According to MACE-MPA-0 (machine-learned potential), Zr<sub>6</sub>C<sub>5</sub>O (space group No. 12) (remark: without LO-TO splitting) has a highest zone-center phonon frequency of 644 cm-1.
According to SCAN+rVV10, neutral Mn<sub>Pd</sub> (site 3 of 3) in MnPd<sub>5</sub> (space group No. 38) (36-atom supercell, Pd-rich conditions) (remark: doubtful: it includes the strain energy of another functional's geometry) has a formation energy of 0.17 eV.